DFT results

[r2SCAN] Sr-Al compound Sr5Al4 in C2/m: permittivity at 633 nm (ε1) = -4.4, permittivity at 633 nm (ε2) = 14
[r2SCAN] Sr-Cu-Zn-Ga compound Sr2CuZnGa2 in Ibam: permittivity at 633 nm (ε1) = -3.4, permittivity at 633 nm (ε2) = 22
[r2SCAN] Zr2AgGa3 in Cm: permittivity at 633 nm (ε1) = 5.3, permittivity at 633 nm (ε2) = 20
[r2SCAN] Y-Mg-Ag compound YMg11Ag in C2/m: permittivity at 633 nm (ε1) = -20, permittivity at 633 nm (ε2) = 25